Simulation summary

Within r2SCAN+rVV10, Ba2CdSb2 (space group Cmc21) (metal: Cd) is found to have a reductive stability limit versus cadmium metal of 0.02 V, a Cd capacity of the first reduction step of 1020 mAh/g, an oxidation potential vs. Cd metal of 0.23 V and a first-step Cd extraction capacity of 21 mAh/g.